First-principles data

F-terminated amorphous Al2O3 (7.2 F nm⁻²), surface Al atom (bonded to 4 O and F; 6.3 Å below the adsorbate-free surface's top heavy atom) beside reacted AlMe3 (split into C2H6Al (on F) and CH3 (on Al)), 0.90 nm⁻² coverage | HSE06 ΔSCF on r2SCAN+rVV10 geometries (remark: its lab check passed, but had no case like this; one small patch, and a learned potential made the glass; the surface is metastable, as it has a lower form; its calibration, in a metal, may not carry over; other products may be lower) | Al 2p3/2 binding energy (referenced to the vacuum level of the adsorbate-free surface, calibrated to one measured line): 80.75 eV